[DFT-PBEsol] Rh1 Sn4 [Ccce, no. 68]: E_f = -0.32 eV/atom
[DFT (r2SCAN)] Au1 C2 In1 Ti4 [P-6m2, no. 187]: cell length a = 3.099 Å, unit-cell edge length c = 13.88 Å
[r2SCAN+D3(BJ)] GaAlB2P4 [Cm], neutral P-on-Ga antisite, 32-atom cell, from the pure elements: ΔEf = 2.18 eV
[hybrid DFT (HSE06)] Cu1 Sc1 Se4 Zr1 [Imma, no. 74], yttrium atom occupying a scandium lattice site (YSc), site fraction 1/4: substitution energy E_sub = -0.31 eV
[hybrid DFT (HSE06)] As2 Ba1 O8 Zr1 [C2/m, no. 12], yttrium atom occupying a barium lattice site (YBa), site fraction 1/4 (remark: doubtful: it includes the strain energy of another functional's geometry): substitution energy E_sub = 2.14 eV
[DFT-PBEsol] C4 Nb2 Ta1 W1 [R3m, no. 160]: E_f = -0.45 eV/atom
[DFT (LDA)] Na2Ga2O2SSe [Pm], Pb substituting for Na (4-fold site), 1 in 8: net spin magnetic moment per cell = 0.987 Bohr magnetons, max. atomic spin moment ms = 0.398 Bohr magnetons
[optB88-vdW] Ba1 In2 Pt1 Rh1 [P4/nmm, no. 129], (100) surface, d_slab = 4.6 Å (remark: doubtful: it includes the strain energy of another functional's geometry): γ_surf = 0.91 J/m2
[DFT (r2SCAN)] P1 S2 Sc4 Si1 [I-4m2, no. 119], (100) surface, d_slab = 13.1 Å: γ_surf = 0.77 J/m2
[hybrid DFT (HSE06)] CaMgSc4O8 [R3m], neutral Sc vacancy (6-fold site), 28-atom cell (remark: doubtful): calculated largest spacing between adjacent energy levels near the Fermi level = 2.939 eV, calculated ε(lowest unoccupied) − ε(highest occupied) = 1.613 eV, net spin magnetic moment per cell = 3 Bohr magnetons, max. atomic spin moment ms = 0.821 Bohr magnetons
[hybrid DFT (HSE06)] O1 Sc3 [P6_3/mcm, no. 193], neutral scandium-site vacancy (VSc), Sc-rich limit, 24-atom supercell (remark: doubtful: it includes the strain energy of another functional's geometry): ΔEf = 2.17 eV
[DFT-PBEsol] Ti5Cr [Cmmm], (100) surface, 8.9 Å film: γ_surf = 2.02 J/m2
[BEEF-vdW] Ga2 S2 Te1 [I4_1md, no. 109], antimony atom occupying a tellurium lattice site (SbTe), site fraction 1/8: calculated ε(lowest unoccupied) − ε(highest occupied) = 0.847 eV
[r2SCAN+SOC] L12 Pt3Sn [Pm-3m, no. 221], gold atom occupying a platinum lattice site (AuPt), x_Au = 8.33%: density of states N(E) averaged over approximately EF ± 0.4 eV = 0.294 states/eV per atom
[DFT (r2SCAN)] Hf1 S1 Se3 Ti1 [Pm, no. 6], 2D sheet, 1-layer-thick film (remark: doubtful: it includes the strain energy of another functional's geometry): E_f = -1.45 eV/atom
[DFT (r2SCAN)] melilite-type Sr2CoGe2O7, neutral oxygen-site vacancy (VO) (next to 1 Co and 1 Ge), 48-site supercell, all Δμ = 0 relative to the elemental phases: ΔEf = 3.62 eV
[SevenNet-l3i5 (machine-learned potential)] Ga1 Ge5 La2 Pt2 [Amm2, no. 38]: mean atomic volume = 20.7 Å3/atom
[DFT (r2SCAN)] Al1 Ga3 In1 P5 [Cm, no. 8], (010) surface, d_slab = 3.9 Å: calculated Eg = 2.27 eV
[optB88-vdW] Pb3 S1 Se4 Sn2 [I4/mmm, no. 139] (remark: doubtful: it includes the strain energy of another functional's geometry): E_f = -0.58 eV/atom
[DFT-PBEsol] Ag1 Au2 Mg4 Rh1 [R-3m, no. 166]: E_f = -0.47 eV/atom
[DFT (r2SCAN)] Cd3 Te4 Zn1 [P-4m2, no. 115], gold atom occupying a cadmium lattice site (AuCd) (site 1 of 2), site fraction 1/12: cell length a = 4.505 Å, unit-cell edge length c = 13.06 Å, mean dopant-site bond length (CN = 4) = 2.732 Å, relative change in volume per atom = -1.065 %
[mBEEF] SnPt3S5Te3 [P1], P substituting for Te (site 3 of 3), 1 in 6 (remark: doubtful: it includes the strain energy of another functional's geometry): substitution energy E_sub = 0.84 eV
[DFT (r2SCAN)] HfZrZn2 [P4/mmm], neutral C interstitial, 32-atom cell, from the pure elements: ΔEf = 0.08 eV
[DFT-PBEsol] Cu5 Pt1 Zn6 [Immm, no. 71]: density of states N(E) averaged over approximately EF ± 0.4 eV = 0.272 states/eV per atom
[r2SCAN+rVV10] Co1 Mg1 O3 [R-3, no. 148], (0001) surface, d_slab = 13.5 Å: E_vac − EF = 7.17 eV
[DFT (LDA)] Hf3 N8 Zr5 [P3m1, no. 156]: density of states N(E) averaged over approximately EF ± 0.4 eV = 0.268 states/eV per atom
[r2SCAN+D4] Al3 Ga1 In2 N6 [Pm, no. 6], neutral interstitial nitrogen (N_i), supercell of 24 atoms: net spin magnetic moment per cell = 1 Bohr magnetons, max. atomic spin moment ms = 0.413 Bohr magnetons
[HISS] AuInSn [Cm], neutral Sn interstitial, 36-atom cell: density of states N(E) averaged over approximately EF ± 0.4 eV = 0.287 states/eV per atom
[DFT-PBEsol] H4 I2 Mg1 O2 [C2/m, no. 12], selenium atom occupying an iodine lattice site (SeI), site fraction 1/6: substitution energy E_sub = 2.29 eV
[DFT-PBEsol] In3AlN2P2 [Cm]: density of states N(E) averaged over approximately EF ± 0.4 eV = 0.076 states/eV per atom
[PET-OMAD-S (machine-learned potential)] Al1 Cu1 Y1 [P-62m, no. 189], neutral copper-site vacancy (VCu) (next to 6 Al and 3 Y), 27-site supercell, all Δμ = 0 relative to the elemental phases: ΔEf = 1.46 eV
[DFT-PBEsol] Al4 Co1 Ge2 Y2 [I4/mmm, no. 139]: density of states N(E) averaged over approximately EF ± 0.2 eV = 0.250 states/eV per atom